compound & symmetry & case & method & remark & result \\
\hline
Ba2GeP2 & P21/c & Al substituting for Ge, 1 in 8 & r²SCAN+D3(BJ) & - & total magnetic moment per cell 1 μB; largest single-site spin moment (m$_{max}$) 0.086 μB \\
Hf-W-Ag compound HfWAg & No. 129 & - & HSE06 & - & average DOS within approximately ±0.4 eV of the Fermi level 0.360 states/eV per atom \\
Ni-Cu-Al compound NiCu$_{3}$Al$_{3}$ & No. 160 & (11$\bar{2}$0) surface, 4.0 Å thick film & PBEsol & - & electron work function 4.5 eV \\
chromium oxide trifluoride & No. 76 & Mn at the Cr position, 1-in-8 replacement & r²SCAN+rVV10 & - & total magnetic moment per cell 9 μB; largest single-site spin moment (m$_{max}$) 2.052 μB \\
(11$\bar{2}$0)-oriented Y$_{2}$SiSe surface & No. 166 & 8.1 Å thick film & r²SCAN+rVV10 & - & average DOS within approximately ±0.2 eV of the Fermi level 0.324 states/eV per atom \\
Ti-Sn compound Ti$_{5}$Sn$_{2}$ & No. 12 & - & PBEsol & - & average DOS within approximately ±0.4 eV of the Fermi level 1.154 states/eV per atom \\
Hf-Rh-In compound Hf$_{3}$Rh$_{4}$In & No. 166 & neutral O interstitial defect, 32-atom supercell & OFR2 & - & average DOS within approximately ±0.4 eV of the Fermi level 0.620 states/eV per atom \\
Mg-Ti-Rh compound MgTi$_{2}$Rh$_{3}$ & No. 123 & - & HISS & - & average DOS within approximately ±0.4 eV of the Fermi level 0.443 states/eV per atom \\
ordered TiMoS$_{3.5}$Te$_{0.5}$ & No. 156 & In at the Ti position (3-fold site), 1-in-8 replacement & HSE12s & - & total magnetic moment per cell 1.875 μB; largest single-site spin moment (m$_{max}$) 0.398 μB \\
K$_{2}$Pb$_{2}$O$_{3}$ (potassium lead oxide) & No. 199 & neutral vacancy on the K sublattice, 28-atom supercell & r²SCAN+rVV10 & - & theoretical widest gap in the density of states around E$_{F}$ 1.886 eV; theoretical energy of the lowest unoccupied state relative to the highest occupied state 0.000 eV \\
HfNi$_{2}$As$_{2}$ (hafnium nickel arsenide) & No. 164 & (11$\bar{2}$0) surface, 7.9 Å thick film & LDA & - & average DOS within approximately ±0.2 eV of the Fermi level 0.661 states/eV per atom \\
Zr$_{2}$Se (zirconium selenide) & No. 194 & (11$\bar{2}$0) surface, 6.9 Å thick film & HISS & - & electron work function 3.6 eV \\
BeZnTe$_{2}$ (beryllium zinc telluride) & No. 33 & (0 1 0) surface, 4.1 Å thick film & PBEsol+U & - & theoretical min. direct gap 2.731 eV \\
SrGaSi (strontium gallium silicide) & No. 187 & (11$\bar{2}$0) surface, 22.9 Å thick film & r²SCAN+rVV10 & - & average DOS within approximately ±0.2 eV of the Fermi level 0.315 states/eV per atom \\
ordered Mg$_{0.5}$Zn$_{0.5}$Co$_{2}$S$_{4}$ & No. 216 & neutral vacancy on the S sublattice (next to 3 Co and 1 Mg), 28-atom supercell, referenced to the pure elements & PET-OMat-S (machine-learned potential) & - & E$_{form}$ 2.2 eV \\
SrCuBiS$_{3}$ (strontium copper bismuth sulfide) & No. 11 & (0 1 0) surface, 7.9 Å thick film & r2SCAN & - & VBM depth below vacuum 4.5 eV \\
LaAg2Zn & R-3m & (11-20) surface, 11.4 Å film & PBEsol & - & electron work function 3.7 eV \\
Cu-In-Sn compound CuInSn & No. 216 & (1 1 0) surface, 8.9 Å thick film & GAM & doubtful: it includes the strain energy of another functional's geometry & surface energy 0.4 J/m² \\
Zr-Pt-Zn compound ZrPtZn$_{2}$ & No. 216 & (1 1 0) surface, 4.5 Å thick film & r²SCAN+SOC & - & electron work function 4.1 eV \\
ZnAl3 & P4/mmm & (110) surface, 10.0 Å film & HISS & - & electron work function 4.5 eV \\
In$_{2}$GaP$_{2}$As & No. 8 & Si at the P position (site 2 of 4), 1-in-12 replacement & PET-MAD-S 1.6 (machine-learned potential) & - & ΔE$_{sub}$ 1.7 eV \\
Ir5RhAl6 & Cmmm & (010) surface, 19.0 Å film & r²SCAN+SOC & - & surface energy 1.9 J/m² \\
Mg4NbPd5 & P4/mmm & - & PET-MAD-S 1.6 (machine-learned potential) & - & C$_{44}$ 68.91 GPa; Poisson's ratio (Voigt–Reuss–Hill average) 0.326; polycrystalline longitudinal sound velocity 4.553 km/s; aggregate shear-wave velocity V$_{S}$ 2.314 km/s; Debye temperature derived from elastic moduli 307.7 K \\
ScZrSnC (scandium zirconium tin carbide) & No. 164 & neutral vacancy on the C sublattice (next to 6 Zr), 32-atom supercell & r2SCAN & - & average DOS within approximately ±0.4 eV of the Fermi level 0.437 states/eV per atom \\